DFT results

We ran optB86b-vdW+U on LiNi<sub>2</sub>IO<sub>6</sub> (space group R3, rhombohedral) and found that its calculated widest band gap in the vicinity of the Fermi level is 2.183 eV and its calculated gap between the highest occupied and lowest unoccupied levels is 2.183 eV.